Simulation summary

YVCo₃ (Pmmn, orthorhombic) by r2SCAN → formation energy from the elements -0.09 eV atom⁻¹
PtTi2O6 (P2/m) by r2SCAN → formation energy from the elements -2.41 eV atom⁻¹
Ga2SiO3 (Pnma) by r2SCAN → formation energy from the elements -1.99 eV atom⁻¹
Co₃Zn₃Ge₄ (Im3̄m, cubic) by r2SCAN → formation energy from the elements 0.07 eV atom⁻¹
Ca7B2 (C2/m) by r2SCAN → formation energy from the elements -0.09 eV atom⁻¹
Hf₂TeO₆ (I4/mmm, tetragonal) by r2SCAN+rVV10 → formation energy from the elements -2.77 eV atom⁻¹
Ni₂FeO₃ (C2/c, monoclinic) by r2SCAN+U → formation energy from the elements -1.26 eV atom⁻¹
NaCa₆Ni₃O₁₂ (R32, rhombohedral) by r2SCAN → formation energy from the elements -2.29 eV atom⁻¹
RhInSb2 (P21/c) by r2SCAN+rVV10 → formation energy from the elements -0.29 eV atom⁻¹
Sn2GeAs4 (R-3) by r2SCAN+rVV10 → formation energy from the elements 0.01 eV atom⁻¹
Ca2FeRh4B4 (Fmmm) by r2SCAN → formation energy from the elements -0.58 eV atom⁻¹
Cu6AsP2 (P-3m1) by r2SCAN+rVV10 → formation energy from the elements -0.07 eV atom⁻¹